substitutional Sn at the Ru site of the Σ5 (310)[001] symmetric tilt grain boundary in CsCl-type RuAl, A = 0.84 nm² per solute by r2SCAN (remark: not checked against measurements) => solute binding energy at the most stable site relative to a substitutional site in bulk RuAl, negative if bound -0.97 eV